Simulation summary

## ULi2Br6 [C2/m]
PBEsol+U results
net magnetic moment μ: 0.22 Bohr magnetons per atom

## ScPd2Ga [P63/mmc]
DFT (PBEsol) results
bulk modulus B0: 137 GPa

## Sn2InAg5Au4 [P3m1], Zn substitutional on Sn (ZnSn) (site 1 of 2), substituted fraction x = 1/8
WC results
density of states within about 0.4 eV of the Fermi energy: 0.289 states/eV per atom

## ilmenite-type magnesium titanate
HSE06 hybrid DFT results
calculated maximum gap around the Fermi energy: 5.298 eV
calculated gap between the highest occupied and lowest unoccupied levels: 5.298 eV
lab value: band gap = 3.7 eV (298 K)

## PtVS4 [C2/m]
r2SCAN+D3(BJ) results
unit cell dimension a: 12.35 angstrom
length of lattice vector b: 3.414 angstrom
c: 11.92 angstrom

## Zr2Sc2O7 [C2/m], (010) facet, film thickness 4.4 Å
HSE12 results
calculated direct band gap: 5.524 eV

## Hf4Sb2AsP [P-3m1], neutral As-on-P antisite (AsP), supercell size: 32 atoms
HISS results
density of states within about 0.4 eV of the Fermi energy: 0.192 states/eV per atom

## AlTi2 [P-62m], neutral Ti-on-Al antisite (TiAl), 36-atom cell, Al-rich growth conditions
DFT (PBEsol) results
E_form: 0.93 eV